Computed values

r2SCAN+U predicts that Cs2NaCrF6 (Fm-3m, No. 225) has a density of 4.61 g cm⁻³ and a decomposition energy (negative if stable) of -38 meV/atom.